Computed values

[DFT-r2SCAN] HF/Ge(100) at a coverage of 4.7 HF per nm² (starting from the clean p(2×2) buckled-dimer surface), recoil ejection of H from the surface, H recoil perpendicular to and away from the surface, site 0.16 Å below the outermost atom, 1 H–Ge surface bond, cell area 1.28 nm², 0 K (remark: Bader's method divides the host's own bonds unreliably): average QTAIM charge of the Ge atoms directly bonded to it before the impulse = 0.95 e